Calculated properties

crystal; symmetry; method; remark; result; experiment
Zr₅W; #12; MACE-MPA-0 (machine-learned potential); -; "modulus of rigidity (Hill average) 31.55 GPa; Hill-averaged Young's modulus 85.37 GPa; Poisson's ratio (Voigt–Reuss–Hill average) 0.353; longitudinal wave speed cL in a polycrystal 4.158 km s⁻¹; transverse sound velocity vt of the polycrystalline aggregate 1.982 km s⁻¹; Debye temperature from elastic constants 236.7 K"; -
W₂MoSiC₄; #156; PET-OMat-S (machine-learned potential); -; "modulus of rigidity (Hill average) 65.47 GPa; Hill-averaged Young's modulus 178.7 GPa; C11 284.2 GPa; C12 149.3 GPa; C13 187.7 GPa; C33 431.3 GPa"; -
Ir₂CuGa; #225; PET-OMat-S (machine-learned potential); -; "modulus of rigidity (Hill average) 87.29 GPa; Hill-averaged Young's modulus 232.2 GPa; C11 300.4 GPa; C12 190.9 GPa; C44 119.3 GPa; Poisson's ratio (Voigt–Reuss–Hill average) 0.330"; -
ZrNiSi; I4/mmm; MACE-MPA-0 (machine-learned potential); -; "modulus of rigidity (Hill average) 95.95 GPa; Hill-averaged Young's modulus 241.0 GPa; C11 256.4 GPa; C12 110.4 GPa; C13 110.0 GPa; C33 313.9 GPa"; -
ZnIn₂ZrN₄; #82; GGA-PBEsol; -; "modulus of rigidity (Hill average) 47.39 GPa; Hill-averaged Young's modulus 128.1 GPa; C11 183.5 GPa; C12 126.5 GPa; C13 125.1 GPa"; -
Fr₂TlGaCl₆; #225; PET-MAD-S 1.6+D3(BJ) (machine-learned potential); -; "modulus of rigidity (Hill average) 11.28 GPa; Hill-averaged Young's modulus 29.38 GPa; C11 52.04 GPa; C12 11.17 GPa; C44 7.40 GPa; Poisson's ratio (Voigt–Reuss–Hill average) 0.302"; -
SnHgSe₂; #186; LDA; -; "modulus of rigidity (Hill average) 9.07 GPa; Hill-averaged Young's modulus 25.03 GPa; C11 39.55 GPa; C12 28.56 GPa; C13 24.77 GPa; C33 96.90 GPa"; -
PdAgZnIn; #216; PET-OMAD-S (machine-learned potential); -; "modulus of rigidity (Hill average) 21.75 GPa; Hill-averaged Young's modulus 61.39 GPa; C11 123.7 GPa; C12 111.4 GPa; C44 47.10 GPa; Poisson's ratio (Voigt–Reuss–Hill average) 0.411"; -
Nb₆WZn; #139; PET-OMat-S (machine-learned potential); -; "modulus of rigidity (Hill average) 29.96 GPa; Hill-averaged Young's modulus 84.87 GPa; C11 223.7 GPa; C12 146.3 GPa; C13 140.4 GPa; C33 221.0 GPa"; -
CaGa₂As₂; #166; GGA-PBEsol; -; "modulus of rigidity (Hill average) 39.73 GPa; Hill-averaged Young's modulus 97.60 GPa; C11 122.2 GPa; C12 28.32 GPa; C13 34.23 GPa; C33 101.8 GPa"; -
WNi₂Al₃; #123; PET-OMat-S (machine-learned potential); -; "modulus of rigidity (Hill average) 66.42 GPa; Hill-averaged Young's modulus 176.6 GPa; C11 260.7 GPa; C12 112.8 GPa; C13 157.8 GPa; C33 183.9 GPa"; -
ordered Ta₀.₅Nb₁.₅WZn; #107; PET-OMat-S (machine-learned potential); -; "modulus of rigidity (Hill average) 73.43 GPa; Hill-averaged Young's modulus 193.4 GPa; maximum zone-centre phonon frequency ω_max of the modelled cell 228.2 cm-1; alloy formation enthalpy from the P4/mmm parent compounds Nb₂WZn and Ta₂WZn 0.692 meV/atom; Poisson's ratio (Voigt–Reuss–Hill average) 0.317; longitudinal wave speed cL in a polycrystal 4.810 km s⁻¹"; -
AgTlS; #187; LDA; -; "modulus of rigidity (Hill average) 13.72 GPa; Hill-averaged Young's modulus 38.10 GPa; Poisson's ratio (Voigt–Reuss–Hill average) 0.389; longitudinal wave speed cL in a polycrystal 2.956 km s⁻¹; transverse sound velocity vt of the polycrystalline aggregate 1.262 km s⁻¹; Debye temperature from elastic constants 151.3 K"; -
Li2BiSbTe4; P2/m; SevenNet-0 (machine-learned potential); -; "modulus of rigidity (Hill average) 16.30 GPa; Hill-averaged Young's modulus 41.89 GPa; Poisson's ratio (Voigt–Reuss–Hill average) 0.285; longitudinal wave speed cL in a polycrystal 2.992 km s⁻¹; transverse sound velocity vt of the polycrystalline aggregate 1.641 km s⁻¹; Debye temperature from elastic constants 176.7 K"; -
Ca₂GaSbO₆; #12; SevenNet-0+D3(BJ) (machine-learned potential); -; "modulus of rigidity (Hill average) 70.93 GPa; Hill-averaged Young's modulus 185.2 GPa; Poisson's ratio (Voigt–Reuss–Hill average) 0.305; longitudinal wave speed cL in a polycrystal 6.960 km s⁻¹; transverse sound velocity vt of the polycrystalline aggregate 3.683 km s⁻¹; Debye temperature from elastic constants 540.3 K"; -
BeCuGaSe₃; #8; r²SCAN; -; "modulus of rigidity (Hill average) 38.13 GPa; Hill-averaged Young's modulus 97.32 GPa; Poisson's ratio (Voigt–Reuss–Hill average) 0.276; longitudinal wave speed cL in a polycrystal 4.873 km s⁻¹; transverse sound velocity vt of the polycrystalline aggregate 2.709 km s⁻¹"; -
WRhCu₂; #123; PET-MAD-S 1.6 (machine-learned potential); -; "modulus of rigidity (Hill average) 26.28 GPa; Hill-averaged Young's modulus 75.45 GPa; C11 235.0 GPa; C12 232.4 GPa; C13 168.5 GPa; C33 196.8 GPa"; -
TiNb₃; #225; MACE-MPA-0 (machine-learned potential); -; "modulus of rigidity (Hill average) 6.61 GPa; Hill-averaged Young's modulus 19.51 GPa; C11 170.4 GPa; C12 114.9 GPa; C44 0.95 GPa; Poisson's ratio (Voigt–Reuss–Hill average) 0.476"; Ti0.25Nb0.75 (alloy, Im-3m): Young's modulus = 104 GPa (298 K, dynamic impact)
ordered AgI₀.₅Cl₀.₅; #123; GGA-PBEsol; -; "modulus of rigidity (Hill average) 11.93 GPa; Hill-averaged Young's modulus 33.19 GPa; maximum zone-centre phonon frequency ω_max of the modelled cell 153.1 cm-1; Poisson's ratio (Voigt–Reuss–Hill average) 0.391; longitudinal wave speed cL in a polycrystal 3.178 km s⁻¹; transverse sound velocity vt of the polycrystalline aggregate 1.345 km s⁻¹"; -
ordered SiSe₁.₅S₀.₅; #5; PET-OMAD-S (machine-learned potential); -; "modulus of rigidity (Hill average) 13.46 GPa; Hill-averaged Young's modulus 33.47 GPa; maximum zone-centre phonon frequency ω_max of the modelled cell 495.6 cm-1; alloy formation enthalpy from the I-42d parent compounds SiS₂ and SiSe₂ 4.697 meV/atom; Poisson's ratio (Voigt–Reuss–Hill average) 0.243; longitudinal wave speed cL in a polycrystal 3.285 km s⁻¹"; -
K2SrOsO6; Fm-3m; GGA-PBEsol; -; "modulus of rigidity (Hill average) 32.65 GPa; Hill-averaged Young's modulus 86.31 GPa; C11 184.6 GPa; C12 28.63 GPa; C44 16.56 GPa"; -
Ge₂InSbSe₅; #160; r²SCAN+rVV10; doubtful: differences from other cells or methods may come from unequal k-meshes, smearings or other settings; "modulus of rigidity (Hill average) 16.46 GPa; Hill-averaged Young's modulus 42.70 GPa; C11 79.90 GPa; C12 34.93 GPa; C13 20.79 GPa; C33 35.97 GPa"; -
SrOs₂O₆; #162; MACE-MPA-0 (machine-learned potential); -; "modulus of rigidity (Hill average) 33.28 GPa; Hill-averaged Young's modulus 88.06 GPa; C11 183.1 GPa; C12 99.56 GPa; C13 46.91 GPa; C33 82.81 GPa"; -
Li2MgCdSb2; P-4m2; MACE-MPA-0 (machine-learned potential); -; "modulus of rigidity (Hill average) 14.10 GPa; Hill-averaged Young's modulus 37.67 GPa; C11 58.35 GPa; C12 25.21 GPa; C13 30.75 GPa; C33 52.67 GPa"; -
Nb₃Mo₃PtAl; #146; MACE-MPA-0 (machine-learned potential); -; "modulus of rigidity (Hill average) 87.38 GPa; Hill-averaged Young's modulus 228.8 GPa; C11 315.2 GPa; C12 143.3 GPa; C13 150.6 GPa; C33 282.3 GPa"; -
V₄Cu₂CN; #164; PET-OMAD-S (machine-learned potential); -; "modulus of rigidity (Hill average) 82.26 GPa; Hill-averaged Young's modulus 214.0 GPa; C11 288.2 GPa; C12 120.4 GPa; C13 125.0 GPa; C33 297.0 GPa"; -
GaScInN₃; #10; MACE-MPA-0 (machine-learned potential); -; "modulus of rigidity (Hill average) 92.66 GPa; Hill-averaged Young's modulus 236.6 GPa; Poisson's ratio (Voigt–Reuss–Hill average) 0.277; longitudinal wave speed cL in a polycrystal 6.784 km s⁻¹; transverse sound velocity vt of the polycrystalline aggregate 3.769 km s⁻¹; Debye temperature from elastic constants 553.4 K"; -
Ba₂Au₃Ge; #25; PET-MAD-S 1.6 (machine-learned potential); -; "modulus of rigidity (Hill average) 21.51 GPa; Hill-averaged Young's modulus 56.82 GPa; Poisson's ratio (Voigt–Reuss–Hill average) 0.321; longitudinal wave speed cL in a polycrystal 2.975 km s⁻¹; transverse sound velocity vt of the polycrystalline aggregate 1.528 km s⁻¹; Debye temperature from elastic constants 167.4 K"; -
SrNi₂Al; #166; PET-OMat-S (machine-learned potential); -; "modulus of rigidity (Hill average) 28.23 GPa; Hill-averaged Young's modulus 73.18 GPa; C11 135.9 GPa; C12 58.79 GPa; C13 22.22 GPa; C33 86.98 GPa"; -
ordered ZnS₀.₂₅Se₀.₅Te₀.₂₅; #38; PET-OMat-S+D3(BJ) (machine-learned potential); -; "modulus of rigidity (Hill average) 25.65 GPa; Hill-averaged Young's modulus 67.32 GPa; maximum zone-centre phonon frequency ω_max of the modelled cell 281.1 cm-1; Poisson's ratio (Voigt–Reuss–Hill average) 0.312; longitudinal wave speed cL in a polycrystal 4.259 km s⁻¹; transverse sound velocity vt of the polycrystalline aggregate 2.225 km s⁻¹"; -
TaMoSi; Ima2; PET-MAD-S 1.6 (machine-learned potential); -; "modulus of rigidity (Hill average) 121.8 GPa; Hill-averaged Young's modulus 302.4 GPa; Poisson's ratio (Voigt–Reuss–Hill average) 0.242; longitudinal wave speed cL in a polycrystal 5.667 km s⁻¹; transverse sound velocity vt of the polycrystalline aggregate 3.307 km s⁻¹; Debye temperature from elastic constants 441.2 K"; -
PdCuAsS; #129; GGA-PBEsol; -; "modulus of rigidity (Hill average) 11.38 GPa; Hill-averaged Young's modulus 32.58 GPa; C11 99.88 GPa; C12 74.45 GPa; C13 65.20 GPa; C33 105.0 GPa"; -